First-principles data

AlBN2 (space group R3m, #160), +3% biaxial strain parallel to (0001), zero out-of-plane strain; HSE06+BSE; RI at 589 nm (incl. excitons) 2.312
RbCs3Br4 (space group Cmmm, #65), uniaxial strain ε = +3% along [001]; HSE06+BSE; RI at 589 nm (incl. excitons) 1.778
InSCl (space group P3m1, #156); HSE06+BSE; RI at 589 nm (incl. excitons) 2.312
Mg2PH (space group R-3m, #166); HSE06+BSE; RI at 589 nm (incl. excitons) 2.665
TlLi5O4 (space group P2/m, #10); G0W0+BSE; RI at 589 nm (incl. excitons) 2.028
ZnMgO2 (space group P4/nmm, #129), 2/2 superlattice; G0W0+BSE; RI at 589 nm (incl. excitons) 1.913
2H-silver gallium oxide; HSE06+BSE; RI at 589 nm (incl. excitons) 2.500
Sr2ZnO2I2 (space group C2/m); HSE06+BSE; RI at 589 nm (incl. excitons) 2.239
YAcK2Se4 (space group P2/m, #10); HSE06+BSE; RI at 589 nm (incl. excitons) 2.582
NaAlO2 (space group P41212); HSE06+BSE; RI at 589 nm (incl. excitons) 1.696; vs observed: NaAlO2 (Pna21): refractive index 1.566 (at 589 nm)
TaAlPb2O6 (space group Fm-3m, #225); HSE06+BSE; RI at 589 nm (incl. excitons) 2.699
Sr2SSe (space group P4/mmm, #123); HSE06+BSE; RI at 589 nm (incl. excitons) 2.466
akimotoite (MgSiO3) (space group R-3), +4.5% uniaxial strain along [0001], other dimensions held; HSE06+BSE; RI at 589 nm (incl. excitons) 1.783; vs observed: unstrained MgSiO3 (clinoenstatite): refractive index 1.654 (at 589 nm, single value for biaxial crystal)
strontium gallate (space group Fd-3m, #227), at the lattice parameters of SrSc2O4; HSE06+BSE; RI at 589 nm (incl. excitons) 2.189
YAlO3 (space group Imma), -2% uniaxial strain along [100]; HSE06+BSE; RI at 589 nm (incl. excitons) 2.065; vs observed: unstrained YAlO3 (orthorhombic, Pnma): refractive index 1.938 (single crystal, at 589 nm, birefringent)
MgHgO2 (space group R-3m), at 16 GPa; G0W0+BSE; RI at 589 nm (incl. excitons) 2.653
tetragonal lead titanate (space group P4mm, #99), under uniaxial strain of +1.5% in the [110] direction, other dimensions fixed; HSE06+BSE; RI at 589 nm (incl. excitons) 2.643; vs observed: unstrained PbTiO3 (tetragonal, P4mm): refractive index 2.75 (at 589 nm)
zirconium germanate (space group I41/a, #88), +3% biaxial strain parallel to (001); HSE06+BSE; RI at 589 nm (incl. excitons) 2.222
Zn2CaO3 (space group P31m, #157); HSE06+BSE; RI at 589 nm (incl. excitons) 2.141
MgCdZn2O4 (space group I-4m2), +3% biaxial strain in the (001) plane; HSE06+BSE; RI at 589 nm (incl. excitons) 2.223
C-type lutetium pyrosilicate, +3% biaxial strain parallel to (100), zero out-of-plane strain; HSE06+BSE; RI at 589 nm (incl. excitons) 1.843; vs observed: Lu2Si2O7 (C2/m): refractive index 1.74 (Ce-doped)
magnesium germanium nitride (space group R-3m, #166), +3% biaxial strain parallel to (10-10), zero out-of-plane strain; HSE06+BSE; RI at 589 nm (incl. excitons) 2.610
ilmenite-type zinc metagermanate, at the lattice parameters of ZnTiO3; HSE06+BSE; RI at 589 nm (incl. excitons) 2.064
strontium thioaluminate (space group I422, #97); HSE06+BSE; RI at 589 nm (incl. excitons) 2.347
zincblende beryllium selenide (space group F-43m, #216); HSE06+BSE; RI at 589 nm (incl. excitons) 2.581
RbK5Te2F2 (space group I4/mmm, #139); HSE06+BSE; RI at 589 nm (incl. excitons) 2.283
RbAlO2 (space group I-42d); G0W0+BSE; RI at 589 nm (incl. excitons) 1.681
K3ClBr2 (space group P-3m1, #164); HSE06+BSE; RI at 589 nm (incl. excitons) 1.773
Sc2GeSnO6 (space group R3, #146); HSE06+BSE; RI at 589 nm (incl. excitons) 2.426
Ruddlesden-Popper ZrBa2O4; HSE06+BSE; RI at 589 nm (incl. excitons) 2.171
ZnMg2O3 (space group Immm, #71), applied [010]–[100] shear of +2.4%; HSE06+BSE; RI at 589 nm (incl. excitons) 1.962
pyrochlore lutetium stannate; HSE06+BSE; RI at 589 nm (incl. excitons) 2.095